Calculated properties

amorphous 2:1:1 indium-gallium-zinc oxide, In atom (bonded to 6 O; to 5 O without the defect; 3.65 Å from the defect) at an O vacancy holding one H (charge -1; as H on metal; the missing O was bonded to 1 In, 1 Ga and 2 Zn; nearest metals In at 1.8 Å, Zn at 2.0 Å, Zn at 2.3 Å, Ga at 2.7 Å and Ga at 3.5 Å)
functional: HSE06 on r2SCAN geometries
remark: such values missed their lab check, which had only other elements; a learned potential made the glass; it may ionize in a larger cell; metals trap two of the electrons, and in HSE06 such forms are almost never as stable as charge +1
quadrupole coupling C_Q of ¹¹⁵In: 201 MHz

underdense amorphous InGaZnO4 of density 5.24 g/cm³, In atom (bonded to 5 O; 2.68 Å from the defect) at interstitial H (charge -1; as H on metal; nearest metals Ga at 1.6 Å, In at 2.7 Å, Ga at 2.7 Å, Ga at 2.9 Å and Zn at 2.9 Å)
functional: HSE06 on r2SCAN geometries
remark: such values missed their lab check, which had only other elements; a learned potential made the glass; usually not the lowest form at this charge
quadrupole coupling C_Q of ¹¹⁵In: -402 MHz

amorphous 1:2:1 indium-gallium-zinc oxide, In atom (bonded to 5 O; 2.72 Å from the defect) at an O vacancy (charge +2; the missing O was bonded to 3 In; nearest metals In at 2.3 Å, In at 2.5 Å, In at 2.7 Å, Ga at 3.3 Å and Ga at 3.9 Å)
functional: DFT-r2SCAN
remark: such values missed their lab check, which had only other elements; a learned potential made the glass
quadrupole coupling C_Q of ¹¹⁵In: -274 MHz
field-gradient asymmetry η: 0.18

amorphous 3:1:1 indium-gallium-zinc oxide, In atom (bonded to 6 O; 3.61 Å from the defect) at an O vacancy (charge 0; the missing O was bonded to 4 In; nearest metals In at 1.9 Å, In at 2.0 Å, In at 2.6 Å, In at 2.6 Å and In at 3.6 Å)
functional: HSE06 on r2SCAN geometries
remark: such values missed their lab check, which had only other elements; a learned potential made the glass
quadrupole coupling C_Q of ¹¹⁵In: -180 MHz